BaSnO (No. 129), (111) facet by r²SCAN+rVV10 → surface energy 0.3 J/m²
Nd3AsTe3 (I4132) by r²SCAN+rVV10 → shear modulus 28 GPa, Young's modulus 68 GPa
RbTa7Mo2N10 (P-6m2) by r²SCAN+rVV10 → shear modulus 190 GPa, Young's modulus 471 GPa
NaLi₄CuAs₂ (No. 186) by DFT-r2SCAN → density 3.46 g/cm³, cohesive energy 2.75 eV/atom
NaMg₂AlO₄ (No. 31) by DFT-HSE06 → net magnetic moment 0.0 μB per atom
Sc₅ZrN₄ (No. 22) by r²SCAN+rVV10 → net magnetic moment 0.0 μB per atom
Pt4SnSi3 (P21) by DFT-r2SCAN → volume 17 Å³ per atom
Al₂TeSe₂ (No. 9), (110) facet by r²SCAN+rVV10 (remark: may be polar) → surface energy 0.4 J/m²
NiAg6Au17 (P-62m), (0001) surface by RPBE (remark: on the NiAg3Au8 side of (0001), O next to Ni, H to Au) → barrier to splitting gaseous H2O in RPBE 1.25 eV, barrier to splitting adsorbed H2O in RPBE 1.36 eV, transition-state energy for splitting H2O in RPBE 1.25 eV, energy of H2O's fragments side by side in RPBE 1.03 eV
Lu₅Sb₂Te₂ (No. 139) by r²SCAN+rVV10 → formation energy -1.1 eV per atom
Sc₂Ir₃Al₉ (No. 15) by DFT-r2SCAN → net magnetic moment 0.0 μB per atom
Gd₂MgGeO₆ (No. 14), ion: Cu, by: interstitial, directions: 1 by r²SCAN (on a learned potential's structures, which DFT didn't relax again where its forces were small, with any size correction from that potential's own relaxations) → migration barrier for interstitial Cu along the easiest path 0.66 eV
KGaO₂ (No. 61) by DFT-HSE06 → calculated band gap 5.0 eV
RhCu₁₂Ga₃ (No. 123) by DFT-r2SCAN → density 9.21 g/cm³, energy above competing phases 29 meV/atom, cohesive energy 3.91 eV/atom, states at Fermi level 0.27 per eV per atom
BaLuHO2 (P3221) by DFT-r2SCAN → net magnetic moment 0.0 μB per atom
B11C12N9 (Fmm2), neutral N vacancy, N-rich by DFT-r2SCAN → formation energy 6.4 eV